First-principles data

formula; symmetry; functional; remark; result
triclinic CuHg2InTeS3; No. 1; MACE-MPA-0 (machine-learned potential); without LO-TO splitting; highest-frequency Γ mode without LO–TO splitting 268 cm^-1
Sc2CuIn; P4/mmm; DFT (r2SCAN); -; enthalpy of formation -0.43 eV per atom